First-principles data

## Ni-Ga-Al-Sn compound Ni2GaAlSn (P3m1)
DFT-PBE results
formation energy: -0.4 eV per atom

## ordered In0.5Al0.5P (Pmc21)
r2SCANh results
formation energy: -0.6 eV per atom

## cesium potassium nickel oxide Cs4K2Ni2O7 (C2/m)
r2SCAN+rVV10 results
formation energy: -1.3 eV per atom

## silver copper iron fluoride AgCuFeF6 (C2)
DFT-r2SCAN results
formation energy: -2.0 eV per atom

## La-Eu-Ir compound LaEuIr4 (F-43m)
DFT-r2SCAN results
formation energy: -0.7 eV per atom

## ordered PtSe0.75S0.25 (P-42m)
r2SCAN+rVV10 results
formation energy: -0.4 eV per atom

## Y2Mo3Si4 (P21/c)
DFT-r2SCAN results
formation energy: -0.7 eV per atom

## manganese protactinium oxide MnPa2O6 (Immm)
r2SCAN+rVV10 results
formation energy: -3.5 eV per atom